crystal	space group	method	result
LaInSb	P4/nmm	r²SCAN+rVV10	density 6.42 g/cm^3; formation energy with respect to competing phases 90 meV/atom; cohesive energy 4.15 eV atom⁻¹; density of states at the Fermi level 0.28 per eV per atom
Na₃InTe₂	Pn3̄m	r²SCAN+rVV10	density 3.64 g/cm^3; formation energy with respect to competing phases 119 meV/atom; cohesive energy 2.63 eV atom⁻¹; density of states at the Fermi level 0.07 per eV per atom
Ca₇Mn₁₆ZnAs₁₆	Cm	DFT (r2SCAN)	density 4.68 g/cm^3; formation energy with respect to competing phases 24 meV/atom; cohesive energy 3.67 eV atom⁻¹
PbBi₂Sc₂SnO₁₂	Cmm2	r²SCAN+rVV10	density 7.37 g/cm^3; formation energy with respect to competing phases 23 meV/atom; cohesive energy 4.98 eV atom⁻¹
CoSn-type iron monostannide	-	DFT (r2SCAN)	density 7.90 g/cm^3; formation energy with respect to competing phases 72 meV/atom; cohesive energy 3.87 eV atom⁻¹; density of states at the Fermi level 0.45 per eV per atom
CaIrGe	P4/nmm	DFT (r2SCAN)	density 8.34 g/cm^3; formation energy with respect to competing phases 24 meV/atom; cohesive energy 5.09 eV atom⁻¹; density of states at the Fermi level 0.51 per eV per atom
KBi3O3SIF	P21/m	r²SCAN+rVV10	density 7.25 g/cm^3; formation energy with respect to competing phases 53 meV/atom; cohesive energy 3.70 eV atom⁻¹
Pm₂Zr₂O₇ pyrochlore	-	DFT (r2SCAN)	density 6.42 g/cm^3; formation energy with respect to competing phases -13 meV/atom